According to MACE-MPA-0 (machine-learned potential), SnGe2SiO8 in Pmmm (ε_biax = +1.5% in the (001) plane, all other strains zero) has an energy relative to the unstrained cell of 8.673 meV/atom and a mean in-plane stress, positive in tension of 8.914 GPa.
According to MACE-MPA-0 (machine-learned potential), Li2NbSe2 in P-4m2 (under biaxial strain of +2.4% in the (001) plane) (remark: doubtful: it relaxed to a cell whose proportions differ from the given one's by over 8%) has an energy relative to the unstrained cell of 3.042 meV/atom and a mean in-plane stress, positive in tension of 0.944 GPa.
According to DFT (PBEsol), Hf2NbTiO8 in P-42m (under biaxial strain of -1.5% in the (001) plane) (remark: doubtful: the cells may be in different spin or electronic states, so their differences needn't come from the stated change) has an energy relative to the unstrained cell of 6.879 meV/atom and a mean in-plane stress, positive in tension of -7.205 GPa.
At the DFT (r2SCAN) level, TiRuO3 in R3c (ε_biax = -3% in the (0001) plane, all other strains zero) shows an energy relative to the unstrained cell of 30.29 meV/atom and a mean in-plane stress, positive in tension of -16.24 GPa.
According to DFT (PBEsol), Sn2GeSi5 in R3m (under biaxial strain of +1% in the (100) plane) has an energy relative to the unstrained cell of 2.146 meV/atom and a mean in-plane stress, positive in tension of 1.476 GPa.
According to PET-OMAD-S+D3(BJ) (machine-learned potential), Ga4Te3Se in P3m1 (ε_biax = +2.25% in the (0001) plane, all other strains zero) has an energy relative to the unstrained cell of 8.506 meV/atom and a mean in-plane stress, positive in tension of 2.143 GPa.
At the MACE-MPA-0 (machine-learned potential) level, Li4NbO4 in I4/m (under uniaxial strain of +0.5% in the [100] direction) shows an energy relative to the unstrained cell of 0.059 meV/atom and a uniaxial stress, positive in tension of 0.347 GPa.
At the revPBE+D3(BJ) level, Na2CaOF2 in P4/mmm (under uniaxial strain of -0.5% in the [001] direction) shows an energy relative to the unstrained cell of 0.185 meV/atom and a uniaxial stress, positive in tension of -0.713 GPa.
At the DFT (PBEsol) level, tetragonal BaTiO3 in P4mm (under uniaxial strain of +2% in the [100] direction) shows an energy relative to the unstrained cell of 3.540 meV/atom and a uniaxial stress, positive in tension of 4.407 GPa.
At the SevenNet-l3i5 (machine-learned potential) level, WMoO6 in Cmcm (ε_biax = -4.5% in the (001) plane, all other strains zero) shows an energy relative to the unstrained cell of 80.14 meV/atom and a mean in-plane stress, positive in tension of -22.31 GPa.
At the Stillinger-Weber (force field) level, Zn4Te3S in Cm (+3% [010] uniaxial strain, lateral dimensions fixed) shows an energy relative to the unstrained cell of 7.722 meV/atom and a uniaxial stress, positive in tension of 2.987 GPa.
According to PET-MAD-S 1.6 (machine-learned potential), Cd3In in Immm (under uniaxial strain of -1.6% in the [100] direction) has an energy relative to the unstrained cell of 1.580 meV/atom and a uniaxial stress, positive in tension of -1.419 GPa.
At the revPBE level, PtNi3Al4 in P4/mmm (under biaxial strain of +0.8% in the (001) plane) (remark: doubtful: it includes the strain energy of another functional's geometry) shows an energy relative to the unstrained cell of -0.221 meV/atom.
At the PW91 level, Hg4Zn4S7Se in P3m1 (under uniaxial strain of -1.5% in the [0001] direction) (remark: doubtful: it includes the strain energy of another functional's geometry) shows an energy relative to the unstrained cell of 1.306 meV/atom.
At the MACE-MPA-0 (machine-learned potential) level, CdHgZn2Se4 in P3m1 (under biaxial strain of -1% in the (11-20) plane) shows an energy relative to the unstrained cell of 1.295 meV/atom and a mean in-plane stress, positive in tension of -0.760 GPa.
At the CHGNet 0.3.0 (machine-learned potential) level, LaMnZn2 in P4/mmm (under uniaxial strain of -1% in the [100] direction) shows an energy relative to the unstrained cell of 0.178 meV/atom and a uniaxial stress, positive in tension of -0.280 GPa.
According to rev-vdW-DF2, Sn2GeSe3 in P-3m1 (ε_biax = -2.25% in the (0001) plane, all other strains zero) has an energy relative to the unstrained cell of 10.18 meV/atom and a mean in-plane stress, positive in tension of -2.856 GPa.
According to LAK, ScPb2NbO6 in Amm2 (under biaxial strain of +1% in the (001) plane) has an energy relative to the unstrained cell of 1.946 meV/atom and a mean in-plane stress, positive in tension of 2.398 GPa.
According to revPBE+D3(BJ), elpasolite (K2NaAlF6) (under biaxial strain of +1% in the (110) plane) has an energy relative to the unstrained cell of 0.833 meV/atom and a mean in-plane stress, positive in tension of 0.894 GPa.
At the PET-MAD-S 1.6 (machine-learned potential) level, clinopyroxene-type LiVO3 (under uniaxial strain of +1.5% in the [001] direction) shows an energy relative to the unstrained cell of 0.626 meV/atom and a uniaxial stress, positive in tension of 1.177 GPa.
At the GFN1-xTB (tight binding) level, Ga2Al3P3As2 in R3m (under biaxial strain of -0.75% in the (0001) plane) shows an energy relative to the unstrained cell of 1.126 meV/atom and a mean in-plane stress, positive in tension of -1.100 GPa.
At the MACE-MPA-0 (machine-learned potential) level, FeNi2O4 in Fd-3m (+1.5% biaxial strain in the (001) plane) shows an energy relative to the unstrained cell of 3.014 meV/atom and a mean in-plane stress, positive in tension of 3.071 GPa.
According to PET-OMat-S+D3(BJ) (machine-learned potential), Mo4SSe5Te2 in P3m1 (under biaxial strain of +1.6% in the (0001) plane) has an energy relative to the unstrained cell of 6.623 meV/atom and a mean in-plane stress, positive in tension of 3.175 GPa.
At the PBE+D3(BJ) level, Mg2ZnCl6 in C2/m (under biaxial strain of +1% in the (100) plane) shows an energy relative to the unstrained cell of 0.468 meV/atom and a mean in-plane stress, positive in tension of 0.474 GPa.
According to DFT (PBEsol), Zn2InAl3O8 in R-3m (strained +2.4% in shear between [1-100] and [0001]) has an energy relative to the unstrained cell of 1.463 meV/atom and a shear stress of 1.889 GPa.
At the PET-MAD-S 1.6 (machine-learned potential) level, MgZnO2 in P3m1 (under biaxial strain of +3% in the (0001) plane) shows an energy relative to the unstrained cell of 17.47 meV/atom and a mean in-plane stress, positive in tension of 7.537 GPa.
At the MACE-MPA-0 (machine-learned potential) level, Zr3NbTi4Si8 in Pmm2 (-0.8% biaxial strain in the (001) plane) shows an energy relative to the unstrained cell of 1.903 meV/atom and a mean in-plane stress, positive in tension of -2.408 GPa.
At the DFT (r2SCAN) level, W2Mo2GeSi7 in P4mm (ε_biax = +2.4% in the (001) plane, all other strains zero) (remark: doubtful) shows an energy relative to the unstrained cell of 24.35 meV/atom.
At the MACE-MPA-0 (machine-learned potential) level, Cu2TeSe in P-6m2 (-2% biaxial strain in the (0001) plane) (remark: doubtful: it relaxed to a cell whose proportions differ from the given one's by over 8%) shows an energy relative to the unstrained cell of 3.401 meV/atom and a mean in-plane stress, positive in tension of -1.434 GPa.
At the DFT-LDA level, CdSnO3 in C2/m (ε_biax = +2% in the (001) plane, all other strains zero) (remark: doubtful) shows an energy relative to the unstrained cell of 9.185 meV/atom.
At the EAM (force field) level, Co2NiCu2 in R3m (under biaxial strain of -0.5% in the (0001) plane) shows an energy relative to the unstrained cell of 0.582 meV/atom and a mean in-plane stress, positive in tension of -1.665 GPa.
According to DFT (PBE), YAlO3 in R-3c (ε_biax = +2% in the (0001) plane, all other strains zero) has an energy relative to the unstrained cell of 12.71 meV/atom and a mean in-plane stress, positive in tension of 9.452 GPa.